When CoCuAl3 in P3m1 is calculated with DFT-PBEsol (remark: without LO-TO splitting), the highest Γ-point phonon frequency is 383 cm^-1.
When Cd2HgSTe2 in Imm2 is calculated with Stillinger-Weber (force field) (remark: without LO-TO splitting), the highest Γ-point phonon frequency is 343 cm^-1.
We ran MACE-MPA-0+D3(BJ) (machine-learned potential) on W2MoSi6 in C222 (remark: without LO-TO splitting) and found that its highest Γ-point phonon frequency is 453 cm^-1.
We ran DFT-PBE on Zr4CoAu in I422 (remark: without LO-TO splitting) and found that its highest Γ-point phonon frequency is 204 cm^-1.
When ordered Cd0.2Zn0.8S in I-4m2 is calculated with Stillinger-Weber (force field) (remark: without LO-TO splitting), the highest Γ-point phonon frequency is 464 cm^-1.
When SnGe2Se2Te in P3m1 is calculated with DFT-PBE (remark: without LO-TO splitting), the highest Γ-point phonon frequency is 179 cm^-1.
When Ge2BiSbTe5 in Cm is calculated with DFT-PBEsol (remark: without LO-TO splitting), the highest Γ-point phonon frequency is 160 cm^-1.
When Zn2PI in R3m is calculated with PBE+D3(BJ) (remark: without LO-TO splitting), the highest Γ-point phonon frequency is 351 cm^-1.
When ordered In0.25Ga0.25Al0.5Sb in R3m is calculated with DFT-PBEsol (remark: without LO-TO splitting), the highest Γ-point phonon frequency is 319 cm^-1.
When InGaBP3 in P3m1 is calculated with DFT-PBEsol (remark: without LO-TO splitting), the highest Γ-point phonon frequency is 722 cm^-1.
We ran PET-OMAD-S (machine-learned potential) on ordered Pt2Ge0.5Si0.5 in C2/m (remark: without LO-TO splitting) and found that its highest Γ-point phonon frequency is 367 cm^-1.
We ran PET-OMat-S+D3(BJ) (machine-learned potential) on ordered W0.5Mo0.5S1.25Te0.75 in Cm (remark: without LO-TO splitting) and found that its highest Γ-point phonon frequency is 421 cm^-1.